Simulation summary

compound	theory	remark	result
tetragonal BaMoO4(101) covered by tetragonal Bi2O2Te(112)	r²SCAN+rVV10 with HSE06 band edges	-	valence band offset of Bi2O2Te with respect to BaMoO4 3.24 eV
chalcopyrite MgGeP2(110) covered by tetragonal Si3Ge(112) [diamond structure (110)]	r²SCAN+rVV10 with dielectric-dependent hybrid r²SCAN band edges	not checked against measurements	valence band offset of Si3Ge with respect to MgGeP2 1.13 eV; conduction band offset of Si3Ge with respect to MgGeP2 -0.34 eV
cubic CaO(100) covered by monoclinic Zn2V2O7(111)	r²SCAN+rVV10 with HSE06 band edges	-	valence band offset of Zn2V2O7 with respect to CaO -1.40 eV; conduction band offset of Zn2V2O7 with respect to CaO -3.26 eV
columbite CaNb2O6(100) covered by cuprite Cu2O(111)	r²SCAN+rVV10 with HSE06 band edges	-	valence band offset of Cu2O with respect to CaNb2O6 1.10 eV; conduction band offset of Cu2O with respect to CaNb2O6 -2.23 eV
trigonal GeO2(10-10) covered by monoclinic ScAl3N4(010) [wurtzite (11-20)]	r²SCAN+rVV10 with HSE06 band edges	-	valence band offset of ScAl3N4 with respect to GeO2 1.38 eV; conduction band offset of ScAl3N4 with respect to GeO2 0.99 eV
cubic ScF3(100) covered by trigonal BaMg2Sb2(0001)	r²SCAN+rVV10 with HSE06 band edges	-	valence band offset of BaMg2Sb2 with respect to ScF3 6.66 eV; conduction band offset of BaMg2Sb2 with respect to ScF3 -0.96 eV
P4/nmm LaOBr(001) on Fd-3m Si(100)	r²SCAN+rVV10 with HSE06 band edges	-	valence band offset of LaOBr with respect to Si -2.99 eV; conduction band offset of LaOBr with respect to Si 0.92 eV
cubic ZnSe(110) covered by tetragonal InGaAs2(100) [zincblende (110)]	r²SCAN+rVV10 with dielectric-dependent hybrid r²SCAN band edges	not checked against measurements	valence band offset of InGaAs2 with respect to ZnSe 1.28 eV; conduction band offset of InGaAs2 with respect to ZnSe -0.88 eV